Crystal; Space group; System; Functional; Calculated energy gap [eV]
MgCd3S4; Amm2, No. 38; -; PBE0@PBE; 3.09
AlB3N4; C2/m, No. 12; -; DFT-r2SCAN; 2.57
MgCu3S4; P4mm, No. 99; under an applied pressure of 16 GPa; DFT (LDA); 0.00
zirconium ditelluride; -; nanosheet, in-plane εxx = εyy = +1.5%; DFT-PBE; 0.00
Pd3In4Sn; P4mm, No. 99; -; PBE+D3(BJ); 0.00
TaW2Mo2C5; P3m1; P3m1 order with 20% unlike pairs; revPBE; 0.00
zinc blende tungsten mononitride; -; -; r²SCAN+SOC; 0.00
InTe; -; sheet; WC; 1.65